Calculated properties

Calculations on IrSi64 (#215) with DFT (r2SCAN) yield a magnetization M of 0.01 μB/atom.
Calculations on PrBiCu2O2Se2 (P4mm) with r²SCAN shifted to the HSE06 gap yield a static refractive index n(0) of 2.98, an ε_inf of 8.89, an optical constant n at 589 nm of 3.27, a Δn(λ → ∞) of 0.124, an optical birefringence at 589 nm of 0.096 and an optical absorption edge at 1 μm⁻¹ (direct transitions only) of 1.19 eV.
With DFT (r2SCAN), we obtain for HgPtO2 (#166) a nearest-neighbour Pt–O distance of 2.05 Å and a nearest-neighbour Hg–O distance of 2.89 Å.
Calculations on K2Ni2TeO6 (#12) with hybrid DFT (HSE06) yield a max. abs. magnetic moment per Ni atom (within atomic spheres) of 1.71 μ_B.
Calculations on K3Pr2HoTe6 (#12) with r²SCAN+rVV10 yield a Bader partial charge averaged over K sites of 0.79 e, a Bader partial charge averaged over Pr sites of 1.79 e, a Bader partial charge averaged over Ho sites of 1.81 e and a Bader partial charge averaged over Te sites of -1.30 e.
Calculations on ScCoAl4 (#63) with DFT (r2SCAN) yield an E_form of -0.44 eV atom⁻¹.
Calculations on Sr2PaScSb4 (#10) with r²SCAN shifted to the HSE06 gap+SOC yield a static refractive index n(0) of 4.05, an ε_inf of 16.4, an optical constant n at 589 nm of 3.26, a Δn(λ → ∞) of 0.504, an optical birefringence at 589 nm of 0.351 and an optical absorption edge at 1 μm⁻¹ (direct transitions only) of 0.67 eV.
With DFT (r2SCAN), we obtain for ZrNiCuAl (#164) a shear modulus of 73.9 GPa, a tensile modulus of 190 GPa, a Poisson ratio (ν) of 0.29, a theoretical density of 6.71 g/cc, a bulk modulus under hydrostatic loading of 148 GPa and a universal elastic anisotropy index of 0.16.